With mBJ, we obtain for a gold dopant on a magnesium site (Au_Mg) in tetragonal BeMgO4Zn2 in I-42m, No. 121 (substituted fraction x = 1/4) a computed largest energy gap near the Fermi level of 1.541 eV and a computed electronic gap between occupied and empty levels of 0.299 eV. With HSE06+D3(BJ), we obtain for a neutral interstitial copper atom (Cu_i) in monoclinic Cl2I2Zr in P2/c, No. 13 (30-atom host supercell) (remark: doubtful) a computed largest energy gap near the Fermi level of 2.091 eV and a cell spin magnetic moment of 1 μB. Calculations on a selenium dopant on an oxygen site (Se_O) (site 4 of 4) in triclinic H4MgNa2O8S2 in P-1, No. 2 (substituted fraction x = 1/16) with vdW-DF3-opt2 yield a computed largest energy gap near the Fermi level of 3.503 eV and a computed electronic gap between occupied and empty levels of 3.503 eV. With RS-DDH, we obtain for an arsenic dopant on a sulfur site (As_S) in monoclinic Cd3O2S in Cc, No. 9 (substituted fraction x = 1/6) a computed largest energy gap near the Fermi level of 0.759 eV, a computed electronic gap between occupied and empty levels of 0.759 eV, a cell spin magnetic moment of 1 μB and a largest atomic spin magnetic moment of 0.394 μB. With HISS, we obtain for monoclinic O8V3Zn2 in C2/m, No. 12 (remark: doubtful) a computed largest energy gap near the Fermi level of 2.934 eV. Calculations on monoclinic Ge2MgSb7Te14 in Cm, No. 8 (distant pair) with HSE06 (remark: doubtful: the cells may differ in a second way, such as a distortion that only some of them made, so their differences needn't come from the stated change) yield a computed largest energy gap near the Fermi level of 0.621 eV. Calculations on a neutral vacancy on the tin sublattice (V_Sn) (site 1 of 2) in monoclinic Cs3Hg2RbSn2 in Pm, No. 6 (32-atom host supercell) with CAM-B3LYP (remark: doubtful) yield a computed largest energy gap near the Fermi level of 2.187 eV, a computed electronic gap between occupied and empty levels of 2.187 eV and a cell spin magnetic moment of 2 μB. With TASK, we obtain for an arsenic dopant on a germanium site (As_Ge) (site 4 of 6) in monoclinic ordered Sn0.2Ge0.6Si0.2 in Cm, No. 8 (substituted fraction x = 1/18) a computed largest energy gap near the Fermi level of 0.476 eV and a computed electronic gap between occupied and empty levels of 0.000 eV. With DD-PBE0, we obtain for a neutral Th vacancy in Rb2ThCl2I4 in C2/m (36-atom cell) a computed largest energy gap near the Fermi level of 3.792 eV and a computed electronic gap between occupied and empty levels of 3.792 eV. With HSE06, we obtain for monoclinic Al2As2InSb in Pm, No. 6 a computed largest energy gap near the Fermi level of 0.835 eV and a computed electronic gap between occupied and empty levels of 0.835 eV. Calculations on monoclinic Ge7SSe5Te in Cm, No. 8 with MS1 yield a computed largest energy gap near the Fermi level of 0.248 eV and a computed electronic gap between occupied and empty levels of 0.248 eV. With GW (G₀W₀@HSE06), we obtain for a silicon dopant on an oxygen site (Si_O) in lithium niobite (LiNbO2) (substituted fraction x = 1/16) a computed largest energy gap near the Fermi level of 1.239 eV and a computed electronic gap between occupied and empty levels of 0.699 eV. Calculations on a cesium dopant on a barium site (Cs_Ba) in scheelite-type BaO4W in I41/a, No. 88 (substituted fraction x = 1/4) with DD-r²SCANH yield a computed largest energy gap near the Fermi level of 5.008 eV, a computed electronic gap between occupied and empty levels of 1.656 eV, a cell spin magnetic moment of 1 μB and a largest atomic spin magnetic moment of 0.465 μB. With HLE17, we obtain for tetragonal O3W in P4/nmm, No. 129 a computed largest energy gap near the Fermi level of 0.676 eV and a computed electronic gap between occupied and empty levels of 0.676 eV. In experiments on O3W (P21/c), the band gap is 2.7 eV (n-type). With r²SCAN+rVV10, we obtain for a neutral O vacancy (site 3 of 4) in CuI2O6 in P21/m (36-atom cell) a computed largest energy gap near the Fermi level of 0.810 eV and a computed electronic gap between occupied and empty levels of 0.500 eV. With HSE06, we obtain for a mercury dopant on an aluminum site (Hg_Al) (site 4 of 5) in trigonal Al5As4InSb2 in P3m1, No. 156 (substituted fraction x = 1/20) (remark: doubtful) a computed largest energy gap near the Fermi level of 0.612 eV, a cell spin magnetic moment of 0.000 μB and a largest atomic spin magnetic moment of 0.000 μB. With HSE06, we obtain for K2Li2ThS4 in C2/m a computed largest energy gap near the Fermi level of 3.533 eV and a computed electronic gap between occupied and empty levels of 3.533 eV. Calculations on a neutral interstitial copper atom (Cu_i) in trigonal HgSeTe2Zn2 in P3m1, No. 156 (36-atom host supercell) with HSE06 yield a computed largest energy gap near the Fermi level of 0.386 eV and a computed electronic gap between occupied and empty levels of 0.000 eV. With GFN1-xTB (tight binding), we obtain for orthorhombic ordered Sn0.1Ge0.2Si0.7 in Imm2, No. 44 a computed largest energy gap near the Fermi level of 0.214 eV and a computed electronic gap between occupied and empty levels of 0.214 eV. With HSE06, we obtain for Sc13Ag13S2O24 in P-1 (far pair) a computed largest energy gap near the Fermi level of 3.291 eV, a computed electronic gap between occupied and empty levels of 3.291 eV and a pair binding energy (negative = bound) of -0.386 eV. With HISS, we obtain for an atomically thin sheet of I6Mg2Mn a computed largest energy gap near the Fermi level of 4.646 eV, a computed electronic gap between occupied and empty levels of 4.646 eV and a largest atomic spin magnetic moment of 4.744 μB. With HSE06, we obtain for monoclinic F5MnSr in C2/c, No. 15 (remark: not the ground state; doubtful) a computed largest energy gap near the Fermi level of 3.139 eV. Calculations on spinel Cu2GeO4 in I41/amd, No. 141 with BEEF-vdW (remark: not the ground state; doubtful) yield a computed largest energy gap near the Fermi level of 0.350 eV. Calculations on a neutral rubidium antisite on the strontium site (Rb_Sr) in tetragonal As2CaRb2Sr in P-4m2, No. 115 (24-atom host supercell) with DD-r²SCANH yield a computed largest energy gap near the Fermi level of 1.434 eV, a computed electronic gap between occupied and empty levels of 0.000 eV, a cell spin magnetic moment of 1 μB and a largest atomic spin magnetic moment of 0.183 μB.